| Formula | Symmetry | System | Method | CBM depth below vacuum [eV] |
|---|---|---|---|---|
| 1T-HfS2 | P-3m1 | sheet, 3 layers | PBE0@PBE | 4.5 |
| SnGe2SeTe2 (11-20) surface | P3m1, #156 | 4.2 Å slab | rSCAN | 4.0 |